Within r2SCAN, TiCr2TaC2 [P63/mmc] (remark: doubtful: it includes the strain energy of another functional's geometry) is found to have an enthalpy of formation of -0.2 eV atom⁻¹.

TaCoSi [R-3m] was studied in r2SCAN-L, where its enthalpy of formation equals -0.1 eV atom⁻¹.